Computed values

crystal; symmetry; functional; result
Na₃SrEu₂Bi₃; Amm2, #38; r2SCAN+rVV10; "hole effective mass along a 11 m_0; effective hole mass along the crystallographic c axis 32 m_0"
CuNbO3; C2/m; DFT-r2SCAN; "effective mass of holes at 31° to the ab-plane normal 10 m_0; effective mass of holes in the b direction 20 m_0; mh* (31° from a) 23 m_0"
K5CrO4F2; Amm2; r2SCAN+U; "effective mass of holes in the b direction 14 m_0; effective hole mass along the crystallographic c axis 15 m_0"
(ClO₂)NbF₆; Pmmn, #59; r2SCAN+rVV10; "hole effective mass along a 1.5 m_0; effective hole mass along the crystallographic c axis 10 m_0; effective mass of holes in the b direction 22 m_0"